Crystal  Symmetry  System  Theory  Remark  Result
Y2AgGa9  P4/mmm  neutral H interstitial, 24-atom cell, from the pure elements  BEEF-vdW  doubtful: it includes the strain energy of another functional's geometry  formation energy E$_{f}$ 0.82 eV
pyrite-type SiN$_{2}$  -  Se$_\text{N}$ defect, site fraction 1/16  r2SCAN  -  net magnetic moment of the simulation cell (spin only) 1 μB; largest local spin magnetic moment μ$_{spin}$ 0.303 μB